Calculated properties

Q: What does DFT-PBEsol give for Ca2Zn3CdSe2Te4 (C2) (remark: without LO-TO splitting)?
A: The top zone-centre optical mode is 233 cm⁻¹.